Task: estimate the transition-state theory on r2SCAN+rVV10 result for the reaction Ru(EtCp)2 → Ru(EtCp)* + EtCp* (Ru(EtCp)2 = bis(ethylcyclopentadienyl)ruthenium) at a full inhibitor layer of aniline (bound by aniline → aniline*; 3.3 per nm²) on a-HfO2 surface covered with fluorine at 6.7 atoms/nm² (1.19 nm² cell, gas at 10 Pa) (remark: not checked against measurements; from a constrained structure, not a true saddle; one patch of a glass that a learned potential made; the slab has a lower form; with estimated vibrations).
Answer: log10 of the forward prefactor in s⁻¹ at 250 °C, with the adsorbed state as the initial state 13.3 and log10(k/s⁻¹) from the adsorbed state at 250 °C -31.1

Q: What does transition-state theory on r2SCAN+rVV10 give for the reaction Ta(NMe2)5 → Ta(NMe2)4* + NMe2* (Ta(NMe2)5 = pentakis(dimethylamido)tantalum) at a full inhibitor layer of aniline (bound by aniline → C6H6N* + ½ H2; 2.7 per nm²) on clean (110) facet of W (1.48 nm² cell, gas at 10 Pa) (remark: not checked against measurements; with estimated vibrations)?
A: The log10 of the forward prefactor in s⁻¹ at 250 °C, with the adsorbed state as the initial state is 9.6 and the log10(k/s⁻¹) from the adsorbed state at 250 °C is -16.3.